Calculated properties

cubic CuBr(110)/tetragonal SnO2(100) stack / r2SCAN+rVV10 with HSE06 band edges / valence-band offset (CuBr minus SnO2) 2.32 eV / conduction-band offset (CuBr minus SnO2) 1.66 eV
cubic Au(111)/cubic Rb3AuO(110) stack / r2SCAN+rVV10 (remark: this method failed a lab check: work of separation) / work per unit area to separate the interface into two free surfaces 0.646 J m-2
cubic HoAs(100)/rhombohedral CaCN2(01-12) contact / r2SCAN+rVV10 with HSE06 band edges (remark: this method failed a lab check: a barrier's change between two metals on one substrate; 4f levels left out) / electron Schottky barrier 2.15 eV / hole Schottky barrier 2.70 eV
Tc3Ti on amorphous Al2O3 / r2SCAN (remark: a learned potential made the glass) / separated-electrode WF 3.92 eV / unrelaxed interfacial separation energy per unit area 2.75 J m-2
trigonal Ag2F(10-10)/orthorhombic BeAl2O4(100) contact / r2SCAN+rVV10 with HSE06 band edges (remark: this method failed a lab check: a barrier's change between two metals on one substrate) / electron Schottky barrier 6.12 eV / hole Schottky barrier 2.29 eV
hexagonal AlN(10-10)/cubic AgSbF6(100) stack / r2SCAN+rVV10 / work per unit area to separate the interface into two free surfaces 1.12 J m-2 / shortest nearest-neighbor distance across the interface 1.94 Å / dipole-induced potential shift at the interface 0.526 eV
P4/mbm Hf3Si2(110) on Fm-3m ZrO2(110) / r2SCAN+rVV10 (remark: this method failed a lab check: work of separation) / work per unit area to separate the interface into two free surfaces 2.32 J m-2
rhombohedral RbTbS2(10-14)/trigonal ZrSe2(0001) stack / r2SCAN+rVV10 with HSE06 band edges (remark: 4f levels left out) / valence-band offset (RbTbS2 minus ZrSe2) 0.113 eV / conduction-band offset (RbTbS2 minus ZrSe2) 2.39 eV
Heusler Fe2TiGa(311) / r2SCAN / surface energy σ 1.84 J m-2
tetragonal Cu2CdSiTe4(001)/cubic LiF(100) stack / r2SCAN+rVV10 with HSE06 band edges / valence-band offset (Cu2CdSiTe4 minus LiF) 4.98 eV / conduction-band offset (Cu2CdSiTe4 minus LiF) -5.73 eV
tetragonal HgI2(001)/tetragonal NdOCl(001) stack / r2SCAN+rVV10 / work per unit area to separate the interface into two free surfaces 0.154 J m-2 / shortest nearest-neighbor distance across the interface 3.65 Å / dipole-induced potential shift at the interface -0.202 eV
Fm-3m DyH2(111) on P-4m2 InGaSb2(112) [zincblende (110)], fit 3 / r2SCAN+rVV10 / shortest nearest-neighbor distance across the interface 2.81 Å / dipole-induced potential shift at the interface -1.33 eV
CuAu(101)/WC-terminated ζ-Fe2N-structured W2C(110) / r2SCAN+rVV10 / reversible work per unit area to separate the interface into two free surfaces 3.18 J m-2 / work of adhesion (lesser of the work of separation and twice the metal surface energy) 2.81 J m-2 / contact angle θ 0 deg / interlayer distance at the interface 1.60 Å
cubic RuSi(100)/trigonal La2O3(0001) stack / r2SCAN+rVV10 / work per unit area to separate the interface into two free surfaces 1.63 J m-2 / shortest nearest-neighbor distance across the interface 1.72 Å / dipole-induced potential shift at the interface 1.38 eV
cubic Cu3Au(100)/cubic Au(100) stack, lattice match 3 / r2SCAN+rVV10 / work per unit area to separate the interface into two free surfaces 3.17 J m-2 / shortest nearest-neighbor distance across the interface 2.54 Å / CPD -0.638 eV
interface between CaNi and a-Al2O3 / r2SCAN (remark: a learned potential made the glass; this method failed a lab check: effective work function on HfO₂) / effective metal work function 3.31 eV
Pmmn TaNi3(100) on R-3m Sb(0001), fit 2 / r2SCAN+rVV10 / work per unit area to separate the interface into two free surfaces 1.82 J m-2 / shortest nearest-neighbor distance across the interface 2.53 Å / CPD 0.794 eV
LaSi2/InAlAs2(110) stack / r2SCAN / interfacial energy -0.147 J m-2
GaAs–Al0.0625Ga0.9375As0.625P0.375 heterointerface, coherently strained to (001)-oriented GaAs / HSE06 + SOC / conduction-band offset (Al0.0625Ga0.9375As0.625P0.375 minus GaAs) 0.224 eV / valence-band offset (GaAs minus Al0.0625Ga0.9375As0.625P0.375) 0.141 eV / calculated band gap E_g of GaAs 1.30 eV / calculated band gap E_g of Al0.0625Ga0.9375As0.625P0.375 1.67 eV
hexagonal Zr(0001)/tetragonal AgLaOS(001) stack / r2SCAN+rVV10 (remark: this method failed a lab check: work of separation) / work per unit area to separate the interface into two free surfaces 2.52 J m-2
P4/nmm BaHCl(001) on F-43m ZnTe(100) / r2SCAN+rVV10 with HSE06 band edges / valence-band offset (BaHCl minus ZnTe) -1.78 eV / conduction-band offset (BaHCl minus ZnTe) 0.624 eV
SrS3 (strontium trisulfide) in No. 7 / r2SCAN / heat of formation -1.20 eV atom⁻¹
P213 RuSi(110) on F-43m ZnSe(110) / r2SCAN+rVV10 / work per unit area to separate the interface into two free surfaces 1.27 J m-2 / shortest nearest-neighbor distance across the interface 2.27 Å / dipole-induced potential shift at the interface 0.130 eV
Cd0.9375Zn0.0625Se–Mg0.1875Cd0.8125Se heterointerface, coherently strained to (001)-oriented Zn0.125Cd0.875Se / HSE06 + SOC / conduction-band offset (Mg0.1875Cd0.8125Se minus Cd0.9375Zn0.0625Se) 0.184 eV / valence-band offset (Cd0.9375Zn0.0625Se minus Mg0.1875Cd0.8125Se) 0.148 eV / calculated band gap E_g of Cd0.9375Zn0.0625Se 1.41 eV / calculated band gap E_g of Mg0.1875Cd0.8125Se 1.74 eV